DFT results

Q: What does PBE+D3 give for SnSi5C6 [No. 156] (under biaxial strain of +2.4% in the (0001) plane) (remark: doubtful: it includes the strain energy of another functional's geometry)?
A: The strain energy is 22.37 meV per atom.

Task: estimate the GGA-PBE result for InGa2AlO6 [R3] (+2.4% biaxial strain in the (0001) plane).
Answer: average electron effective mass 0.22 m_0

Task: estimate the rev-vdW-DF2 result for ScNbN2I2 [No. 187].
Answer: average volume per atom 20.2 Å³/atom

Task: estimate the DFT-LDA result for ordered Sn0.25Si0.25Ge0.5 [No. 156] (+3% (0001) biaxial strain, out-of-plane dimension fixed).
Answer: average nearest-neighbor distance 2.515 Å, shortest center-to-vertex distance in the Si coordination polyhedron 2.521 Å and largest Si–ligand distance in the first coordination shell 2.609 Å